We ran r²SCAN+D3(BJ) on a freestanding sheet of ZIS (space group R3m) (1L) and found that its cleavage energy is 0.56 J/m2.

We ran MS2 on Sn₅SiN₈ (space group Pm) (remark: doubtful) and found that its hole effective mass m_h* harmonically averaged over directions is 1.645 m_e.

We ran PET-MAD-S 1.6 (machine-learned potential) on the (100) facet of Al₅Zn₂Ba (space group Immm) (d_slab = 10.6 Å) and found that its specific surface energy is 0.70 J/m2.

When ZnPd₂Pt₅ (space group Pbam) is calculated with DFT (LDA), the average DOS within approximately ±0.4 eV of the Fermi level is 1.127 states/eV per atom.

When a silicon atom occupying a phosphorus lattice site (Si_{P}) (site 1 of 3) in In₇N₃P₃As (space group Cm) (substitution level 1/6) is calculated with DFT (PBEsol) (remark: doubtful: it relaxed to a cell whose proportions differ from the given one's by over 8%), the substitutional energy is 1.44 eV.

When S substituting for Te in Sr4BiTe3 (space group Pm-3m) (1 in 12) is calculated with TM, the average DOS within approximately ±0.4 eV of the Fermi level is 0.515 states/eV per atom.

We ran hybrid DFT (HSE06) on NdCo2P2 (space group I4/mmm) and found that its computed energy gap is 0.00 eV.

When the (010) surface of Mo2P3As (space group Cm) (9.4 Å film) is calculated with PET-OMAD-S (machine-learned potential), the specific surface energy is 2.22 J/m2.

When Cd4FeOTe4 (space group I-4) is calculated with SevenNet-l3i5 (machine-learned potential), the bulk elastic modulus is 35 GPa.

When SrTe2 (space group I4/mcm) is calculated with hybrid DFT (HSE06), the average volume per atom is 34.9 Å³/atom.

When PtRuBaO₆ (space group P312) is calculated with DFT (r2SCAN), the average DOS within approximately ±0.4 eV of the Fermi level is 0.309 states/eV per atom, the spin polarisation of the electronic states near the Fermi level is 81.51 % and the maximum local spin moment is 1.307 Bohr magnetons.

We ran hybrid DFT (HSE06) on the (11-20) surface of Rb4SeTe (space group R-3m) (5.8 Å film) and found that its mean NN distance is 3.400 angstrom, its extent of the slab's atomic coordinates along the surface normal is 3.168 angstrom and its shortest interatomic distance d_min is 3.353 angstrom.